Compound & Case & Method & Remark & Result \\
\hline
clean Co(0001) surface & In atom (in CH3In; bonded to C, and to 3 Co of the surface) of reacted InMe3 (split into CH3In (on Co) and 2 × CH3 (on Co)), surface coverage 1.19 nm⁻² & r2SCAN+rVV10 & other products may be lower & bond length In-C 2.15 Å; shortest bond length In-Co (to the surface) 2.52 Å; longest bond length In-Co (to the surface) 2.73 Å; height above the adsorbate-free surface's top heavy atom 2.2 Å \\
amorphous SiO2 surface with Si-CH3 species at an areal density of 4.1 nm⁻² & In atom (in C2H6In; bonded to 2 C, and to O of the surface) of reacted InMe3 (split into C2H6In (on O) and CH3 (on Si)), surface coverage 0.69 nm⁻² & r2SCAN+rVV10 & one small patch, and a learned potential made the glass; other products may be lower & bond length In-C 2.14 Å; bond length In-O (to the surface) 2.04 Å; height above the adsorbate-free surface's top heavy atom -0.7 Å \\
O-precovered Ru(0001) (0.25 ML, hcp sites, 2×2) & In atom (in CH3In; bonded to C, and to 3 Ru of the surface) of reacted InMe3 (split into CH3In (on Ru) and 2 × CH3 (on Ru)), surface coverage 0.99 nm⁻² & r2SCAN+rVV10 & other products may be lower & bond length In-C 2.13 Å; shortest bond length In-Ru (to the surface) 2.71 Å; longest bond length In-Ru (to the surface) 2.76 Å; height above the adsorbate-free surface's top heavy atom 1.1 Å \\